According to r2SCAN, MgRhP [P-62m, No. 189] has a ρ of 6.02 g/cm^3, an energy above the lowest-energy combination of other phases of 26 meV atom⁻¹, a cohesive energy of 4.32 eV per atom and a total density of states (TDOS) at EF of 0.25 per eV per atom.

According to r2SCAN, Fe6SiB2 [Immm, No. 71] has a ρ of 7.11 g/cm^3, an energy above the lowest-energy combination of other phases of 73 meV atom⁻¹, a cohesive energy of 5.19 eV per atom and a total density of states (TDOS) at EF of 0.62 per eV per atom.

Experimentally, PrGaO3 (perovskite, Pnma) has a density of 7.399 g/cm³ (from unit-cell volume). According to r2SCAN, praseodymium orthogallate (PrGaO3) [R-3c, No. 167] has a ρ of 7.40 g/cm^3 and an energy above the lowest-energy combination of other phases of 6 meV atom⁻¹.

At the r2SCAN level, HoTl [Pm-3m] shows a ρ of 11.61 g/cm^3, an energy above the lowest-energy combination of other phases of 23 meV atom⁻¹ and a total density of states (TDOS) at EF of 0.71 per eV per atom.

Experimentally, HgCr2O4 (Fd-3m) has a density of 7540 kg/m³ (cubic F). At the r2SCAN level, mercury chromite (HgCr2O4) [Fd-3m, No. 227] shows a ρ of 7.47 g/cm^3, an energy above the lowest-energy combination of other phases of 46 meV atom⁻¹ and a cohesive energy of 4.52 eV per atom.

Measurements on SrY2O4 (Pnma) find a density of 5.28 g/cm³ (polycrystal, 298 K, 98.8% dense, geometric measurement). At the r2SCAN level, SrY2O4 [Pnma] shows a ρ of 5.35 g/cm^3, an energy above the lowest-energy combination of other phases of -11 meV atom⁻¹ and a cohesive energy of 6.68 eV per atom.

According to r2SCAN, HfZr2N [P63/mmc, No. 194] has a ρ of 8.72 g/cm^3, an energy above the lowest-energy combination of other phases of 82 meV atom⁻¹, a cohesive energy of 6.61 eV per atom and a total density of states (TDOS) at EF of 0.81 per eV per atom.

Experiment gives Tb3CuSnSe7 (P63) a density of 7.0319 g/cm³ (hexagonal, calculated from lattice parameters). According to r²SCAN+rVV10, Tb3CuSnSe7 [P63, No. 173] has a ρ of 6.99 g/cm^3 and an energy above the lowest-energy combination of other phases of 8 meV atom⁻¹.

At the r2SCAN level, Ga2GeSe [I-42d, No. 122] shows a ρ of 5.09 g/cm^3, an energy above the lowest-energy combination of other phases of -6 meV atom⁻¹ and a cohesive energy of 3.37 eV per atom.

At the r²SCAN+rVV10 level, Zn2Sn2Sb3As [C2, No. 5] shows a ρ of 5.70 g/cm^3, an energy above the lowest-energy combination of other phases of 11 meV atom⁻¹ and a cohesive energy of 2.83 eV per atom.

At the r2SCAN level, LuCu4Al8 [I4/mmm, No. 139] shows a ρ of 5.58 g/cm^3, an energy above the lowest-energy combination of other phases of 3 meV atom⁻¹, a cohesive energy of 4.06 eV per atom and a total density of states (TDOS) at EF of 0.26 per eV per atom.

At the r²SCAN+U level, Ba2MnO3 [C2/c, No. 15] shows a ρ of 5.86 g/cm^3 and an energy above the lowest-energy combination of other phases of -20 meV atom⁻¹.

According to r²SCAN+rVV10, AcPtGe3 [I4mm, No. 107] has a ρ of 10.20 g/cm^3, an energy above the lowest-energy combination of other phases of -22 meV atom⁻¹, a cohesive energy of 5.24 eV per atom and a total density of states (TDOS) at EF of 0.24 per eV per atom.

At the r²SCAN+rVV10 level, Mo9NiSi6 [I-42m] shows a ρ of 8.17 g/cm^3, an energy above the lowest-energy combination of other phases of 43 meV atom⁻¹, a cohesive energy of 5.88 eV per atom and a total density of states (TDOS) at EF of 0.52 per eV per atom.

At the HSE06 level, Tb2C2Te [C2/c] shows a ρ of 7.72 g/cm^3 and an energy above the lowest-energy combination of other phases of -30 meV atom⁻¹.

At the r²SCAN+rVV10 level, chalcopyrite MgSnP2 shows a ρ of 3.43 g/cm^3, an energy above the lowest-energy combination of other phases of -4 meV atom⁻¹ and a cohesive energy of 3.50 eV per atom.

At the r2SCAN level, CdZnSeS [I212121, No. 24] shows a ρ of 5.03 g/cm^3, an energy above the lowest-energy combination of other phases of 35 meV atom⁻¹ and a cohesive energy of 2.84 eV per atom.

At the rev-vdW-DF2 level, InSbTe3 [R3m] shows a ρ of 6.43 g/cm^3 and an energy above the lowest-energy combination of other phases of 11 meV atom⁻¹.

At the optB86b-vdW level, Tb2CI2 [P-3m1, No. 164] shows a ρ of 7.19 g/cm^3 and an energy above the lowest-energy combination of other phases of 27 meV atom⁻¹.

According to r2SCAN, calcium metatantalate (CaTa2O6) [Pnma, No. 62] has a ρ of 7.41 g/cm^3, an energy above the lowest-energy combination of other phases of -29 meV atom⁻¹ and a cohesive energy of 7.18 eV per atom.

According to r2SCAN, SrCu2Si2 [I4/mmm, No. 139] has a ρ of 5.22 g/cm^3, an energy above the lowest-energy combination of other phases of 17 meV atom⁻¹, a cohesive energy of 4.16 eV per atom and a total density of states (TDOS) at EF of 0.31 per eV per atom.

As measured, NaSbO3 (R-3) has a density of 4.95 g/cm³ (brizziite, calculated from X-ray cell). According to r2SCAN, ilmenite NaSbO3 [R-3] has a ρ of 4.94 g/cm^3, an energy above the lowest-energy combination of other phases of -86 meV atom⁻¹ and a cohesive energy of 4.22 eV per atom.

According to r2SCAN, Sc3CO2 [C2/c] has a ρ of 4.29 g/cm^3, an energy above the lowest-energy combination of other phases of -48 meV atom⁻¹, a cohesive energy of 6.78 eV per atom and a total density of states (TDOS) at EF of 0.22 per eV per atom.

At the r2SCAN level, Tb6As5 [C2/m, No. 12] shows a ρ of 7.57 g/cm^3, an energy above the lowest-energy combination of other phases of 21 meV atom⁻¹ and a total density of states (TDOS) at EF of 0.24 per eV per atom.